[RPA+ on r2SCAN's orbitals] zinc-blende GaP, diffusion of interstitial gold, q = +1: 3D migration barrier = 0.45 eV